| crystal | symmetry | case | method | result |
|---|---|---|---|---|
| HfSb | Cmcm, orthorhombic | - | DFT (PBEsol) | density of states within about 0.4 eV of the Fermi energy 0.530 states/eV per atom; ΔE relative to P63/mmc -124.3 meV per atom |
| orthorhombic BeSiN2 | Pna21, orthorhombic | -1.5% (001) biaxial strain | HSEsol | theoretical minimum vertical band gap 6.446 eV |
| CdSiSbAs | I212121, orthorhombic | - | revM06 | theoretical minimum vertical band gap 1.970 eV |
| Cu2P2O7 | P21/c, monoclinic | - | CAM-B3LYP | max. atomic spin moment ms 0.801 μB |